Computed values

## a-InGaZnO4 model prepared by cooling at 3 K/ps, Ga atom (with a share of the trapped electrons; neighbours O at 1.94, 1.94 and 1.96 Å; nearest metal Zn at 2.44 Å; 1.39 Å from the defect) at an O vacancy (charge 0; the missing O was bonded to 1 Ga and 2 Zn; nearest metals Ga at 1.4 Å, Zn at 1.8 Å, Zn at 1.9 Å, Ga at 2.9 Å and Ga at 3.0 Å)
DFT (r2SCAN) results
remark: such values missed their lab check; a learned potential made the glass
C_Q(⁷¹Ga): -22.4 MHz
EFG asymmetry parameter η: 0.77